DFT results

crystal	system	method	site spin magnetisation (Voronoi-cell integration) [electrons]
monoclinic HfO2	substitutional F on the O site neighboring substitutional In on the Hf site (FO–InHf), charge +1, spin 1/2, on the O site with 3 Hf at a mean 2.08 Å, about C1 symmetry, nucleus: F with 2 Hf at 2.13 to 2.15 Å and 1 In at 2.38 Å, part of the defect, 2.8 Å from the atom with the most spin	r2SCAN on HSE06 geometries	0.000